Computed values

Within DFT (r2SCAN), a neutral vacant silver site (Va$_{\mathrm{Ag}}$) in AgAu$_{9}$In$_{2}$ (P4/mmm, #123) (Ag-rich chemical potentials) is found to have a formation energy before relaxation of 0.78 eV and a total magnetic moment change ΔM of 0.0 Bohr magnetons.